Computed values

- SnPbSi6C4Ge4 (#6): RPBE (remark: doubtful: it includes the strain energy of another functional's geometry) mixing energy relative to SnSi3C2Ge2 and PbSi3C2Ge2 in the Pm structure 42.98 meV per atom